compound  space group  system  functional  remark  result
CrTe₂I  C2/m, no. 12  two-dimensional structure, 2L  PBEsol+DMFT  -  largest screened d-shell local moment in the paramagnetic phase 3.478 μB; largest instantaneous d-shell moment m_inst 3.676 μB
BaSi₂  P6/mmm, no. 191  Cr_Si defect, site fraction 1/24  PBEsol+DMFT  -  largest screened d-shell local moment in the paramagnetic phase 4.352 μB; largest instantaneous d-shell moment m_inst 4.434 μB
Fe9PtPd2  P-3m1  (0001) surface, 6.4 Å film  PBEsol+DMFT  -  largest screened d-shell local moment in the paramagnetic phase 2.528 μB; largest instantaneous d-shell moment m_inst 2.764 μB
Mn₂₃C₆  Fm-3m, no. 225  Cu_Mn defect (12-fold site), site fraction 1/23  PBEsol+DMFT  -  largest screened d-shell local moment in the paramagnetic phase 1.154 μB; largest instantaneous d-shell moment m_inst 2.446 μB
face-centered cubic Co  -  Sb_Co defect, site fraction 1/27  PBEsol+DMFT  -  largest screened d-shell local moment in the paramagnetic phase 0.868 μB; largest instantaneous d-shell moment m_inst 1.660 μB
Ba3Cu2Fe2O5Se2  I4/mmm  -  PBEsol+DMFT  not the ground state  largest screened d-shell local moment in the paramagnetic phase 4.645 μB; largest instantaneous d-shell moment m_inst 4.679 μB
Mn₂Te₃(10-11) slab  P6₃/mcm, no. 193  8.1-Å-thick slab  PBEsol+DMFT  -  largest screened d-shell local moment in the paramagnetic phase 3.646 μB; largest instantaneous d-shell moment m_inst 3.779 μB
Fe₅B₂Si  I4/mcm, no. 140  -  PBEsol+DMFT  -  largest screened d-shell local moment in the paramagnetic phase 1.142 μB; largest instantaneous d-shell moment m_inst 2.029 μB
Ni8Cu  I4/mmm  (110) surface, 5.2 Å film  PBEsol+DMFT  -  largest screened d-shell local moment in the paramagnetic phase 0.703 μB; largest instantaneous d-shell moment m_inst 1.034 μB; QP mass enhancement 5.418
CrSn4Se8  R-3m  neutral Sn vacancy (site 1 of 2), 26-atom cell  PBEsol+DMFT  -  largest screened d-shell local moment in the paramagnetic phase 3.139 μB; largest instantaneous d-shell moment m_inst 3.378 μB
GdFe₂B₂(100) slab  I4/mmm, no. 139  3.6-Å-thick slab  PBEsol+DMFT  -  largest screened d-shell local moment in the paramagnetic phase 1.569 μB; largest instantaneous d-shell moment m_inst 2.226 μB; QP mass enhancement 3.533
CoPd₂PtNi₈B₄  Cm, no. 8  -  PBEsol+DMFT  -  largest screened d-shell local moment in the paramagnetic phase 1.005 μB; largest instantaneous d-shell moment m_inst 1.658 μB; QP mass enhancement 1.778